Computed values

missing O atom near the interface of amorphous Al2O3 with amorphous SiO2, 1.4 Å into the amorphous SiO2 from interface 2, at a site bonded to 1 Al + 1 Si by TASK (remark: one site in one model; shallow levels aren't counted) => lowest-formation-energy charge state with the Fermi level at the valence band edge of amorphous Al2O3 2 e, charge state of lowest formation energy at the conduction band minimum of amorphous Al2O3 0.00 e